diffusion of hydrogen in bulk iridium by r²SCAN (remark: this method missed its lab check) => migration barrier of the interstitial H 0.30 eV
H diffusion along the coincidence interface of Cu(111) with C-terminated 3C-SiC(-1-1-1), matched at 13:9 surface cells, rotated by 13.9°, SiC strained by -1.4% and -1.4% by GGA-PBEsol (remark: the same calculation in r2SCAN missed its lab check; an idealized interface) => migration barrier of the interstitial H (along [-101]) 0.37 eV, migration barrier of the interstitial H (along [1-21]) 0.37 eV
H diffusion along the coincidence interface of Ru(0001) with β-Si3N4(0001), matched at 25:3 surface cells, rotated by 30°, Si3N4 strained by 2.6% and 2.6% by r²SCAN (remark: this method missed its lab check; an idealized interface) => migration barrier of the interstitial H (along [2-1-10]) 0.93 eV, migration barrier of the interstitial H (along [01-10]) 0.93 eV
H diffusion along the Σ17 (530)[001] symmetric tilt grain boundary in bcc Mo by RPBE (remark: the same calculation in r2SCAN missed its lab check) => migration barrier of the interstitial H (along [001]) 0.28 eV, migration barrier of the interstitial H (along [3-50]) 0.68 eV